DFT results

formula; symmetry; functional; E_form [eV/atom]
Mn7Be4Si10; #139; PBEsol; -0.4